First-principles data

amorphous InGaZnO<sub>4</sub> (a-InGaZnO<sub>4</sub>), O atom (bonded to 1 Ga and 2 Zn; to 2 Ga and 2 Zn without the defect; 2.67 Å from the defect) at an O vacancy (charge +2; the missing O was bonded to 1 In, 2 Ga and 1 Zn; nearest metals In at 2.3 Å, Zn at 2.3 Å, Ga at 2.4 Å, Ga at 2.7 Å and Ga at 2.9 Å); HSE06 on r2SCAN geometries (remark: such values missed their lab check; a learned potential made the glass; includes a lasting rearrangement of the glass); C_Q (e²qQ/h) of ¹⁷O -3.17 MHz